Task: estimate the RS-DDH result for Fe substituting for Mn in Li2MnSiO4 (space group Pmn21) (1 in 4) (remark: doubtful).
Answer: computed width of the largest electronic gap close to EF 4.818 eV

Q: What does HSE06 give for Sr₃SiO₅ (strontium oxyorthosilicate) (space group P4/ncc)?
A: The computed width of the largest electronic gap close to EF is 5.555 eV and the computed energy separation between the highest filled and lowest empty states is 5.555 eV.

Task: estimate the r2SCAN result for Mo substituting for Nb (site 2 of 2) in MgGeNb2O8 (space group Cm) (1 in 8).
Answer: computed width of the largest electronic gap close to EF 1.712 eV and computed energy separation between the highest filled and lowest empty states 1.277 eV

Q: What does HSE06 give for Cd₃ZnSTe₃ (space group R3m)?
A: The computed width of the largest electronic gap close to EF is 1.137 eV and the computed energy separation between the highest filled and lowest empty states is 1.137 eV.

Task: estimate the HSE06 result for silicon-site manganese (Mn(Si)) (site 2 of 4) in 8H-carborundum (with 3.12% manganese).
Answer: computed width of the largest electronic gap close to EF 0.393 eV, computed energy separation between the highest filled and lowest empty states 0.000 eV, net spin magnetic moment per cell 3 μ_B and largest atomic spin magnetic moment 3.438 μ_B
In the lab, undoped SiC (8H, P63mc) shows a band gap of 2.86 eV (indirect, exciton gap).

Task: estimate the HSE06 result for a neutral selenium interstitial (Seᵢ) in Mg₂Cd₂SeTe₃ (space group R3m) (32-atom simulation cell).
Answer: computed width of the largest electronic gap close to EF 1.584 eV and computed energy separation between the highest filled and lowest empty states 1.584 eV

Task: estimate the HSE06 result for Cd₃Sn₃WO₁₂ (space group R3).
Answer: computed width of the largest electronic gap close to EF 3.062 eV and computed energy separation between the highest filled and lowest empty states 3.062 eV

Task: estimate the HSE06 result for silicon-site platinum (Pt(Si)) in Bi₂Si₃O₉ (space group P6₃/m) (1 in every 6 substituted).
Answer: computed width of the largest electronic gap close to EF 1.745 eV and computed energy separation between the highest filled and lowest empty states 1.745 eV

Task: estimate the HSE06 result for Si substituting for As (site 1 of 2) in Ga4As3Sb (space group C2221) (1 in 12).
Answer: computed width of the largest electronic gap close to EF 0.769 eV and computed energy separation between the highest filled and lowest empty states 0.000 eV
Measurements on GaAs0.75Sb0.25 (alloy, F-43m) find a band gap of 1.08 eV (film, 300 K, photoemission).

Task: estimate the HSE12 result for YSc4CuS8 (space group R3m).
Answer: computed width of the largest electronic gap close to EF 2.498 eV and computed energy separation between the highest filled and lowest empty states 2.498 eV

Q: What does BLYP give for a neutral In vacancy (site 1 of 4) in In4Ga3AlP8 (space group Pm) (32-atom cell) (remark: doubtful)?
A: The computed width of the largest electronic gap close to EF is 0.700 eV.

Q: What does LDA give for lead-site germanium (Ge(Pb)) in HPb₂PF₁₀ (space group P1̄) (1 in every 4 substituted)?
A: The computed width of the largest electronic gap close to EF is 4.658 eV and the computed energy separation between the highest filled and lowest empty states is 4.658 eV.